[PBEsol ΔSCF on r2SCAN+rVV10 geometries] (101) surface of α-cristobalite SiO2 with a single-silanol density of 4.9 nm⁻², C atom (in C2H6OSSb; bonded to 3 H and C) of the adsorbed product of the step O-Sb(OEt)2* + H2S → O-Sb(OEt)(SH)* + EtOH (earlier: Sb(OEt)3 binds at O-H and loses OEt as EtOH), coverage 0.61 per nm² (remark: its lab check passed, but had no case like this; the product may have lower forms; less sure, as electrons probably drifted into a level that the hole pulls down): EB(C 1s) (adsorbate-free surface E_vac = 0, calibrated to one experimental line) = 290.31 eV